Task: estimate the transition-state theory on optB88-vdW//r2SCAN+rVV10 (no better than guessing on published processes) result for the initial uptake of SiH2Cl2 with no inhibitor on Si0.5Ge0.5(100)-(2×1), with one Cl on each dimer atom versus amorphous Al2O3 with 7.2 OH per nm² (precursor at 10 Pa) (remark: r2SCAN+rVV10 missed its lab check on sticking probabilities; first steps on ideal surfaces, not a film's selectivity; one patch of a glass that a learned potential made; the limits are for a further step that takes 1 s or no time; the slab has a lower form; this approach missed its lab check on selectivity; uptake on Al2O3 may be too high; uptake on Cl-terminated SiGe may be too low).
Answer: lower limit of log10 of the uptake-rate selectivity for Cl-terminated SiGe over Al2O3 at 400 °C -25.2, lower limit of log10 of the uptake-rate selectivity for Cl-terminated SiGe over Al2O3 at 500 °C -24.0, lower limit of log10 of the uptake-rate selectivity for Cl-terminated SiGe over Al2O3 at 600 °C -22.9, upper limit of log10 S at 400 °C (S = uptake rate on Cl-terminated SiGe divided by that on Al2O3) -11.7, upper limit of log10 S at 500 °C (S = uptake rate on Cl-terminated SiGe divided by that on Al2O3) -10.5 and upper limit of log10 S at 600 °C (S = uptake rate on Cl-terminated SiGe divided by that on Al2O3) -9.4